{"formula": "F⁻ production by DEA to gas-phase SiHF3 with SiHF2 as the neutral fragment", "xc": "B2GP-PLYP-D3(BJ)//ωB97X-D3(BJ)", "remark": "not checked against measurements", "thermodynamic threshold (T = 0 K) [eV]": 3.59}
{"formula": "gas-phase reaction e + CoHCl → CoH + Cl⁺ + 2e", "xc": "CCSD(T)//ωB97X-D3(BJ)", "remark": "not checked against measurements; spin-contaminated", "thermodynamic threshold (T = 0 K) [eV]": 17.01}
{"formula": "gas-phase negative ion formation via e⁻ + YHCl2 → YHCl⁻ + Cl", "xc": "PBE0-D3(BJ)//ωB97X-D3(BJ)", "remark": "not checked against measurements", "thermodynamic threshold (T = 0 K) [eV]": 4.25}
{"formula": "the gas-phase dissociative electron attachment e⁻ + ZrO(OH)2 → ZrO(OH) + OH⁻", "xc": "ωB97M-V//ωB97X-D3(BJ)", "remark": "not checked against measurements", "thermodynamic threshold (T = 0 K) [eV]": 3.61}
{"formula": "gas-phase dissociative electron attachment e⁻ + SiMe(OEt)3 → SiMe(OEt)2 + OEt⁻", "xc": "PBE0-D3(BJ)//ωB97X-D3(BJ)", "remark": "not checked against measurements", "thermodynamic threshold (T = 0 K) [eV]": 3.45}
{"formula": "the gas-phase dissociative electron attachment e⁻ + AsMe → As⁻ + CH3", "xc": "ωB97M-V//ωB97X-D3(BJ)", "remark": "not checked against measurements", "thermodynamic threshold (T = 0 K) [eV]": 1.61}
{"formula": "O⁻ + W(O)H2⁺ ion-pair channel of gas-phase WO2H2 under electron impact", "xc": "CCSD(T)//ωB97X-D3(BJ)", "remark": "not checked against measurements; some of this molecule's thresholds have a large triples correction", "thermodynamic threshold (T = 0 K) [eV]": 14.44}
{"formula": "gas-phase dissociative electron attachment e⁻ + BMe2(OH2) → BMe(OH2) + CH3⁻", "xc": "ωB97M-V//ωB97X-D3(BJ)", "remark": "not checked against measurements; a ligand is only loosely held, with no true bond", "thermodynamic threshold (T = 0 K) [eV]": 3.08}